Compound & Case & Method & Result \\
\hline
formation of WH(OH)Cl4 from WOCl4 and H2 via gas-phase addition & - & ωB97X-D3(BJ) & Δ‡S at 298 K and 1 bar (singlet PES, referenced to separated reactants) -111.1 J/(mol K); change in zero-point energy on going from the free reactants to the singlet transition state 11.0 kJ/mol \\
the gas-phase reaction MoH2Cp2 + SiCl(OSiH3)3 → MoH2CpCl + Si(OSiH3)3(cyclo[CHCHCHCHCH]) & second reactant: a molecular model of a chloride; surface modeled: silica & ωB97X-D3(BJ) & Δ‡S at 298 K and 1 bar (singlet PES, referenced to separated reactants) -246.3 J/(mol K); change in zero-point energy on going from the free reactants to the singlet transition state 8.3 kJ/mol \\
gas-phase silylation reaction SiH3N(CH3)2 + SiH2Cl2 → CH3N(CH3)SiH2SiHCl2 + H2 & - & ωB97X-D3(BJ) & Δ‡S at 298 K and 1 bar (singlet PES, referenced to separated reactants) -173.3 J/(mol K); change in zero-point energy on going from the free reactants to the singlet transition state 0.0 kJ/mol \\
formation of Pt(C2H5)(CH3)2I from Pt(CH3)2 and CH3CH2I by gas-phase oxidative addition & - & ωB97X-D3(BJ) & Δ‡S at 298 K and 1 bar (singlet PES, referenced to separated reactants) -184.3 J/(mol K); change in zero-point energy on going from the free reactants to the singlet transition state 2.1 kJ/mol \\
formation of RhH(NH2)Cl(PF3)2 from RhCl(PF3)2 and NH3 by gas-phase oxidative addition & - & ωB97X-D3(BJ) & Δ‡S at 298 K and 1 bar (singlet PES, referenced to separated reactants) -157.6 J/(mol K); change in zero-point energy on going from the free reactants to the singlet transition state -2.7 kJ/mol \\
gas-phase reaction MoCl5 + SiF(OSiH3)3 → MoCl4F + SiCl(OSiH3)3 & second reactant: a molecular model of a fluoride; surface modeled: silica & ωB97X-D3(BJ) & entropy change from separated reactants to the transition state on the doublet potential energy surface at 298 K and 1 bar -209.2 J/(mol K); vibrational zero-point component of Δ‡H on the doublet PES referenced to the separated reactants 2.2 kJ/mol \\
gas-phase silylation reaction YCl3 + SiH4 → Y(SiH3)Cl2 + HCl & - & ωB97X-D3(BJ) & Δ‡S at 298 K and 1 bar (singlet PES, referenced to separated reactants) -120.3 J/(mol K); change in zero-point energy on going from the free reactants to the singlet transition state -3.4 kJ/mol \\
homogeneous gas-phase protolytic reaction between MoOCl4 and H2O2 producing MoO(OOH)Cl3 and HCl & - & ωB97X-D3(BJ) & Δ‡S at 298 K and 1 bar (singlet PES, referenced to separated reactants) -165.4 J/(mol K); change in zero-point energy on going from the free reactants to the singlet transition state -8.0 kJ/mol \\